crystal & system & method & remark & zero-point correction to the activation energy of diffusion [eV] \\
\hline
added chlorine atom in amorphous Ta$_{50}$Si$_{20}$N$_{30}$ & avg. across cells & DFT-r2SCAN & not checked against measurements; a site's energy may be too low, if the glass itself settled; a most stable site has a host atom moved to another place, and a lower one may have been missed; a lower path may have been missed; the glass itself settled at a site, which makes this unsure; the chain of hops may not join up in DFT; a learned potential made the glass & -0.01 \\
an extra F atom in amorphous Ta2N & mean over cells & DFT-r2SCAN & not checked against measurements; a cell of the glass isn't fully settled; the settled glass's own saddles weren't calculated, which makes the barrier unsure; a most stable site has a host atom moved to another place, and a lower one may have been missed; a site's energy may be too low, if the glass itself settled; a learned potential made the glass & 0.00 \\
added chlorine atom in amorphous Al$_{60}$Ti$_{40}$ & avg. across cells & DFT-r2SCAN & not checked against measurements; a site's energy may be too low, if the glass itself settled; a most stable site has a host atom moved to another place, and a lower one may have been missed; the glass itself settled at a site, which makes this unsure; the chain of hops may not join up in DFT; a learned potential made the glass & -0.01 \\